DFT results

r²SCAN predicts that a neutral B vacancy (6-fold site) in α-B (space group R-3m) (48-atom cell) has a mean outward shift of the defect site's first shell of neighbours of -0.022 Å and a largest shift of a host atom of 0.239 Å. GGA-PBE gives MgPbHfTiO6 (space group R3m) a calculated band gap of 2.70 eV. DFT-LDA predicts that Ge2SiC (space group R3m) has a density of states within about 0.4 eV of the Fermi level of 0.147 states/eV per atom. r2SCAN+rVV10 predicts that ordered WTe0.25S0.75Se (space group Pm) (remark: doubtful) has a mean electron mass of 0.50 m_e.